Calculated properties

1. CdPSb (space group I2_12_12_1, no. 24): QSGW theoretical band gap 0.6 eV